formula, symmetry, method, remark, magnetic moment per atom [μB per atom]
ScTi2Rh4Sb, I4/mmm, r2SCAN, the magnetic order is undecided, 0.1
Cs3MoO3, P-1, r2SCAN, -, 0.0
Hf3Ge2, No. 127, PBE, -, 0.0
NaLaTi2O6, No. 155, r2SCAN, -, 0.0
kieserite-type CoSO4·H2O, -, r2SCAN+U+rVV10, -, 0.0
Y3Fe2Co7, R-3m, r2SCAN, -, 1.2
RhGeAs, Pmn21, r2SCAN+rVV10, -, 0.0
SrBiO3, No. 148, HSE06, -, 0.0
KCN, No. 9, r2SCAN, -, 0.0
KEuPt2P2, No. 164, r2SCAN, the magnetic order is undecided, 1.1
RbLi2YF6, P21/m, r2SCAN, -, 0.0
Ca3Pt2Zn2P4, No. 164, r2SCAN, -, 0.0
YIr2BeB, No. 22, PBE, -, 0.0
Gd6O7NF, Cm, r2SCAN, -, 0.0
ZrAl2Si, No. 139, PBE, -, 0.0
Na3Y3I4Br8, No. 10, PBE, -, 0.0
NaCuFe2O4, P-3m1, r2SCAN+U, -, 0.0
RbSb, No. 14, r2SCAN+rVV10, -, 0.0
Cs4Ni3PtO8, No. 8, r2SCAN, the magnetic order is undecided, 0.0
HfBeZn, No. 71, r2SCAN+rVV10, -, 0.0
Y3Mn2As2F7, No. 99, r2SCAN+U, -, 0.0
NaNiMn2O6, No. 12, r2SCAN+U, -, 0.5
YMnCo, No. 74, r2SCAN, -, 1.3
ZrCr4P2, No. 136, r2SCAN, -, 0.0
NaFeO3, No. 148, r2SCAN, -, 0.0
KAg(NO3)2, R3, r2SCANh, -, 0.0
antifluorite Be2C, -, r2SCAN, -, 0.0
cubic perovskite RbPbCl3, -, HSE06, -, 0.0
ScBC, P63/mmc, r2SCAN+rVV10, -, 0.0
Zn4MnSe5, No. 8, r2SCAN, -, 0.0
LiScPtCd, No. 216, r2SCAN, -, 0.0
V3SbH, No. 40, r2SCAN, -, 0.0